Crystal, Symmetry, Method, Remark, Result
Ag4MgCa, "C2/m, No. 12", DFT (r2SCAN), -, volume 20 Å³ per atom
SnIn2SrCl6, "R3, No. 146", hybrid DFT (HSE06), -, calculated minimum vertical gap between the valence and conduction bands 3.45 eV; calculated band gap with SOC 3.42 eV; calculated lowest direct energy gap with spin–orbit effects 3.42 eV
C22H28Br2N4O2PtS2, "P-1, No. 2", r²SCAN + spin-orbit coupling, -, valence-band spin splitting Δ_v 0.00 meV; α (VB spin splitting) 0.00 eV Å; conduction-electron spin splitting 0.00 meV; CB spin-splitting coefficient α 0.00 eV Å
Mo6NaCl13, "P-1, No. 2", r²SCAN + spin-orbit coupling, -, r2SCAN band gap with spin-orbit coupling 2.71 eV
AlZnTiHf, "P4mm, No. 99", DFT (r2SCAN), -, electron occupation of the 3p subshell per aluminum atom 2.4; occupied Al 3p band center relative to the Fermi level -3.09 eV
LaTeF, "P-6m2, No. 187", DFT (r2SCAN), -, electron eff. mass (ab plane) 0.35 m_0; electron effective mass along [001] 0.31 m_0
Sn3In3Y10, "P-62m, No. 189", DFT (r2SCAN), "metallic, and in good metals electrons carry most of the heat", "Pugh's ductility index (B/G) 1.38; longitudinal wave speed c_L 4.60 km s⁻¹; shear wave velocity 2.80 km s⁻¹; Debye velocity 3.09 km s⁻¹; Debye temperature θ_D 299 K; κ_L,min 0.60 W/m·K"
La3CS2, C2/c, DFT (r2SCAN), -, C44 37.0 GPa; C55 58.9 GPa; C66 36.2 GPa; C15 -16.0 GPa; C25 0.0 GPa; C35 15.5 GPa